perfect crystal of bcc Mo, smallest cell, too small to slip, elongated along the normal to (332) at 0 K without lateral cell relaxation or shear, tensile stress counted positive
functional: DFT (PBEsol)
normal stress at 18% strain: 39.7 GPa
normal stress at 21% strain: 42.2 GPa
normal stress at 24% strain: 44.1 GPa
normal stress at 27% strain: 45.5 GPa
normal stress at 30% strain: 46.3 GPa
normal stress at 33% strain: 46.5 GPa

Σ11 (113)[1-10] symmetric tilt grain boundary in fluorite NiSi2, stretched perpendicular to the GB plane at 0 K, in-plane lattice parameters fixed, bicrystal of 42 sites, 3.8 Å minimum width, GBs 12 Å apart, energy cutoff of 450 eV, strain measured from the undoped bicrystal length, tension taken as positive
functional: RPBE
normal stress at 0% strain: 0.5 GPa
normal stress at 3% strain: 5.8 GPa
normal stress at 6% strain: 10.0 GPa
normal stress at 9% strain: 13.2 GPa
normal stress at 12% strain: 15.7 GPa